First-principles data

crystal & symmetry & system & theory & remark & result \\
\hline
Zr$_{3}$Si$_{2}$GeN$_{8}$ & #8 & P = 10 GPa & SCAN+rVV10 & - & directionally averaged hole effective mass (harmonic mean) 0.795 m₀ \\
sodium bismuth chloride NaBiCl$_{6}$ & #166 & - & PBEsol & doubtful & directionally averaged hole effective mass (harmonic mean) 1.625 m₀ \\
sodium lithium mercury telluride NaLiHgTe$_{2}$ & #119 & - & AM05 & - & directionally averaged hole effective mass (harmonic mean) 0.537 m₀ \\
C3H3BrN2O3 & P21/m & -0.5% biaxial strain in the (001) plane & r2SCAN+rVV10 & doubtful & directionally averaged hole effective mass (harmonic mean) 2.627 m₀ \\
sodium hafnium nitride NaHf$_{2}$N$_{3}$ & #164 & - & HSE06 & doubtful & directionally averaged hole effective mass (harmonic mean) 0.452 m₀ \\
lead mercury tin sulfide Pb$_{2}$HgSn$_{3}$S$_{6}$ & #12 & - & r2SCAN-L & - & directionally averaged hole effective mass (harmonic mean) 0.423 m₀; optical transition energy (median) 2.653 eV \\
ordered Hf$_{0.8}$Zr$_{0.2}$S$_{0.2}$Se$_{1.8}$ & #156 & - & r2SCAN+D3(BJ)-ATM & - & directionally averaged hole effective mass (harmonic mean) 0.292 m₀ \\
C6H4F4Cl2N2 & P-1 & - & r2SCAN+D3(BJ) & doubtful & directionally averaged hole effective mass (harmonic mean) 2.145 m₀ \\